Calculated properties

Formula	Space group	Method	Remark	Mean electron effective mass [m_e]
CaSn2Se3	C2/m	HSE06	doubtful	0.18